Simulation summary

Task: estimate the DFT-PBEsol result for nickel monoaluminide (NiAl) (space group Pm-3m, cubic) (under (123)[-1-11] shear, all other stress components relaxed).
Answer: shear stress based on instantaneous area at a shear strain γ of 21% 6.21 GPa, shear stress based on instantaneous area at a shear strain γ of 24.5% 6.92 GPa, shear stress based on instantaneous area at a shear strain γ of 28% 7.40 GPa, shear stress based on instantaneous area at a shear strain γ of 31.5% 8.00 GPa, shear stress based on instantaneous area at a shear strain γ of 35% 8.23 GPa and shear stress based on instantaneous area at a shear strain γ of 38.5% 8.43 GPa

Q: What does dielectric-dependent range-separated hybrid r2SCAN give for a single Cl-for-N substitution at an inner site of unsupported monolayer MoSi2N4 (remark: such values missed their lab check)?
A: The (1+/0) donor level above the valence band is 1.18 eV, the (1+/0) donor level below the conduction band is 1.67 eV and the ε(+1/0) − E_vac is -4.84 eV.